formula	space group	case	functional	remark	result	experiment
Pb$_2$HgZn$_3$O$_6$	P3m1	-	PBEsol+D3(BJ)	-	average volume per atom 15.0 Å^3/atom	-
Be2CdS2Se	Cmc21	-	r2SCAN meta-GGA	without LO-TO splitting	maximum zone-center phonon frequency (no LO-TO splitting) 556 cm⁻¹	-
Cs2Sn2Cl5I	Amm2	-1% biaxial strain in the (001) plane	MACE-MPA-0 (machine-learned potential)	without LO-TO splitting	maximum zone-center phonon frequency (no LO-TO splitting) 248 cm⁻¹	-
ScPtF$_6$	P$\bar{1}$	-	r2SCAN meta-GGA	-	a-axis lattice constant 5.120 Å; lattice parameter c 5.553 Å; mass per unit volume 5.295 g cm⁻³; mean nearest-neighbor separation 1.974 Å	-
MgHfCu$_4$	F$\bar{4}$3m	-	optPBE-vdW	without LO-TO splitting	maximum zone-center phonon frequency (no LO-TO splitting) 303 cm⁻¹	-
Hf2IrAl3	R-3m	-	DFT (PBEsol)	without LO-TO splitting	maximum zone-center phonon frequency (no LO-TO splitting) 493 cm⁻¹	-
Rb$_2$LiScCl$_6$	Fm$\bar{3}$m	-	r2SCAN meta-GGA	-	average volume per atom 25.6 Å^3/atom	-
Li$_2$Ga$_2$S$_3$Se	C2	-	r2SCAN meta-GGA	-	hole effective mass (harmonic mean over directions) 0.605 mₑ; ω$_{max}$(Γ) of the simulation cell 375.9 cm⁻¹	-
CdZn$_2$Se$_3$	P31m	-	PET-OMat-S (machine-learned potential)	-	E$_{form}$ -0.67 eV per atom	-
CsLaTl$_2$I$_6$	R3	-	HSE06 hybrid DFT	without LO-TO splitting	maximum zone-center phonon frequency (no LO-TO splitting) 125 cm⁻¹	-
NaK$_3$ZrSe$_4$	P$\bar{4}$3m	in the NaAg$_3$ZrSe$_4$ lattice	HSE06 hybrid DFT	-	calculated E$_{gap}$ 2.52 eV	-
Fe6BSiGe	P-6	-	r²SCAN-L	-	net spin moment 1.42 Bohr magnetons per atom	-
famatinite Cu$_3$SbS$_4$	-	+2.4% biaxial strain in (100), no Poisson relaxation	HSE06 hybrid DFT	doubtful	calculated minimum vertical band gap 0.741 eV	unstrained Cu3SbS4 (famatinite, I-42m): band gap = 0.74 eV (298 K)
ZrMg$_5$	P2/m	-	SCAN+rVV10	-	density of electronic states g(E) within roughly 0.4 eV on either side of the Fermi level 0.630 states/eV per atom	-
PbSn$_4$SeTe$_4$	I4mm	-	r²SCANh	-	average volume per atom 32.3 Å^3/atom	-
Al$_4$AsS$_3$	I4/mmm	-	optPBE-vdW	without LO-TO splitting	maximum zone-center phonon frequency (no LO-TO splitting) 265 cm⁻¹	-